Computed values

## Pm-3m NbIr3(111) on P3221 SiO2(10-10)
r²SCAN+rVV10 results
interface dipole: 0.42 eV

## Sr4Bi2O [P2_1/m]
HSE06 + spin-orbit coupling results
undoped Seebeck coefficient (third, 900 K): 48 μV/K

## Zr3NiAu2Zn3 [P-62m], 197Au Mössbauer spectrum
r2SCAN results
quadrupole splitting (Au): 2.57 mm/s
field gradient Vzz (Au): 24.2 ×10²¹ V/m²
field gradient's asymmetry (Au): 0.00

## PtZn2 [Cmcm]
r2SCAN results
field gradient Vzz (Pt): 10.2 ×10²¹ V/m²
field gradient's asymmetry (Pt): 0.93